With r²SCAN+rVV10, we obtain for orthorhombic magnesium cadmium sulfide MgCd2S3 [Cmc21, no. 36] a density of 3.96 g/cm³, an energy above competing phases of 17 meV/atom and a cohesive energy of 3.36 eV/atom.
Calculations on Bi2Ge2S5 [Pnma] with r²SCAN+rVV10 yield a density of 5.72 g/cm³, an energy above competing phases of 54 meV/atom and a cohesive energy of 3.51 eV/atom.
Calculations on tetragonal GaInCuAgTe4 [I-4, no. 82] with r2SCAN yield a density of 5.90 g/cm³, an energy above competing phases of 6 meV/atom and a cohesive energy of 2.99 eV/atom.
With r2SCAN, we obtain for orthorhombic Al4CO4 [Cmc21, no. 36] a density of 2.74 g/cm³, an energy above competing phases of -2 meV/atom and a cohesive energy of 6.21 eV/atom.
Calculations on orthorhombic Ba3Ag4Au4 intermetallic [Immm, no. 71] with r2SCAN yield a density of 9.11 g/cm³, an energy above competing phases of 36 meV/atom, a cohesive energy of 3.34 eV/atom and a states at Fermi level of 0.31 per eV per atom.
Calculations on orthorhombic Sc3CoGa5 intermetallic [Amm2, no. 38] with r2SCAN yield a density of 5.92 g/cm³, an energy above competing phases of 49 meV/atom, a cohesive energy of 4.05 eV/atom and a states at Fermi level of 0.22 per eV per atom.
With r²SCAN+rVV10, we obtain for MgTc [Pm-3m] a density of 6.20 g/cm³, an energy above competing phases of 530 meV/atom, a cohesive energy of 3.71 eV/atom and a states at Fermi level of 0.65 per eV per atom.
With r2SCAN, we obtain for orthorhombic sodium molybdenum nitride NaMoN2 [Pbca, no. 61] a density of 4.10 g/cm³, an energy above competing phases of 68 meV/atom, a cohesive energy of 4.54 eV/atom and a states at Fermi level of 0.40 per eV per atom.
Calculations on Li4VO4F [P21] with r2SCAN yield a density of 2.58 g/cm³, an energy above competing phases of 7 meV/atom and a cohesive energy of 4.98 eV/atom.
Calculations on Mg3HgTe4 [P-43m] with r²SCAN+rVV10 yield a density of 4.83 g/cm³, an energy above competing phases of 10 meV/atom and a cohesive energy of 2.81 eV/atom.
Calculations on tetragonal barium tantalum oxide BaTa4O6 [P4/mmm, no. 123] with r2SCAN yield a density of 11.10 g/cm³, an energy above competing phases of 18 meV/atom, a cohesive energy of 7.30 eV/atom and a states at Fermi level of 0.17 per eV per atom.
With r²SCAN+rVV10, we obtain for NaAgPdSe2 [C2/m] a density of 5.76 g/cm³, an energy above competing phases of 53 meV/atom and a cohesive energy of 3.37 eV/atom.
Calculations on orthorhombic calcium lead telluride CaPb3Te4 [Cmmm, no. 65] with r²SCAN+rVV10 yield a density of 7.20 g/cm³, an energy above competing phases of 14 meV/atom and a cohesive energy of 3.53 eV/atom.
Calculations on pyrochlore Ru2Ca2O7 with r2SCAN yield a density of 4.94 g/cm³, an energy above competing phases of 9 meV/atom and a cohesive energy of 5.31 eV/atom.
Calculations on AlOF [Pnma] with r²SCAN+rVV10 yield a density of 3.43 g/cm³, an energy above competing phases of 83 meV/atom and a cohesive energy of 6.02 eV/atom.
With rev-vdW-DF2, we obtain for ZnAl2 [P-3m1] a density of 4.14 g/cm³, an energy above competing phases of 12 meV/atom and a states at Fermi level of 0.35 per eV per atom.